Computed values

## amorphous In-Ga-Zn-O (In:Ga:Zn = 1:3:2), Ga atom (bonded to 4 O at 1.83 to 1.91 Å), sample 7, generated by quenching, no defect introduced
HSE06 on r²SCAN geometries results
remark: such values missed their lab check; a learned potential made the glass
⁷¹Ga quadrupolar coupling constant C_Q: -14.3 MHz

## amorphous In-Ga-Zn-O (In:Ga:Zn = 1:4:1), Ga atom (bonded to 4 O; 3.54 Å from the defect) at an O vacancy holding one H (charge -1; as H on metal; the missing O was bonded to 3 Ga; nearest metals Ga at 1.5 Å, Ga at 1.6 Å, Ga at 2.1 Å, Ga at 2.7 Å and Ga at 3.4 Å)
LAK on r²SCAN geometries results
remark: such values missed their lab check; a learned potential made the glass; metals trap two of the electrons, and in HSE06 such forms are almost never as stable as charge +1
⁷¹Ga quadrupolar coupling constant C_Q: 16.9 MHz

## amorphous In-Ga-Zn-O (In:Ga:Zn = 4:2:3), Ga atom (bonded to 5 O; 2.77 Å from the defect) at interstitial H (charge +1; as a hydroxyl; nearest metals Zn at 2.5 Å, Zn at 2.5 Å, In at 2.5 Å, Ga at 2.8 Å and Ga at 2.8 Å)
HSE06 on r²SCAN geometries results
remark: such values missed their lab check; a learned potential made the glass
⁷¹Ga quadrupolar coupling constant C_Q: -14.2 MHz

## low-density a-InGaZnO4 (ρ = 4.75 g/cm³), Ga atom (bonded to 4 O at 1.84 to 1.90 Å), sample 5, generated by quenching, no defect introduced
r²SCAN with semicore states results
remark: such values missed their lab check; a learned potential made the glass
⁷¹Ga quadrupolar coupling constant C_Q: 24.3 MHz

## Ga2O3 in the amorphous phase, Ga atom (bonded to 6 O at 1.91 to 2.10 Å), sample 1, generated by quenching, no defect introduced
r²SCAN with semicore states results
remark: such values missed their lab check; a learned potential made the glass
⁷¹Ga quadrupolar coupling constant C_Q: 8.0 MHz

## amorphous In-Ga-Zn-O (In:Ga:Zn = 10:1:1), Ga atom (bonded to 4 O; 3.92 Å from the defect) at an O vacancy holding one H (charge +1; as H on metal; the missing O was bonded to 3 In; nearest metals In at 2.1 Å, In at 2.2 Å, In at 2.3 Å, In at 3.5 Å and In at 3.8 Å)
LAK on r²SCAN geometries results
remark: such values missed their lab check; a learned potential made the glass
⁷¹Ga quadrupolar coupling constant C_Q: 16.2 MHz

## a-GaZnO (Ga:Zn = 5:1), Ga atom (bonded to 4 O; 3.06 Å from the defect) at interstitial H (charge -1; as a hydroxyl; nearest metals Zn at 2.4 Å, Ga at 2.4 Å, Ga at 2.9 Å, Ga at 3.1 Å and Ga at 3.6 Å)
r2SCAN results
remark: such values missed their lab check; a learned potential made the glass; metals trap two of the electrons, and in HSE06 such forms are almost never as stable as charge +1; includes a lasting rearrangement of the glass
⁷¹Ga quadrupolar coupling constant C_Q: 20.8 MHz
η_Q: 0.73

## a-GaZnO (Ga:Zn = 1:1), Ga atom (bonded to 4 O; 3.08 Å from the defect) at interstitial H (charge +1; as a hydroxyl; nearest metals Ga at 2.4 Å, Ga at 2.6 Å, Zn at 2.6 Å, Zn at 2.6 Å and Zn at 2.6 Å)
r2SCAN results
remark: such values missed their lab check; a learned potential made the glass; includes a lasting rearrangement of the glass
⁷¹Ga quadrupolar coupling constant C_Q: 9.9 MHz
η_Q: 0.69